{"formula": "Sr4STe2Se", "sg": "Cmmm", "xc": "DFT-LDA", "remark": "doubtful: it includes the strain energy of another functional's geometry", "energy of mixing from Sr4SSe3 and Sr4STe3 in the Cmmm structure [meV/atom]": 42.23}
{"formula": "Sr8S2TeSe5", "sg": "Immm, no. 71", "xc": "HSEsol", "remark": "doubtful: it includes the strain energy of another functional's geometry", "energy of mixing from Sr4SSe3 and Sr4STe3 in the Cmmm structure [meV/atom]": 5.473}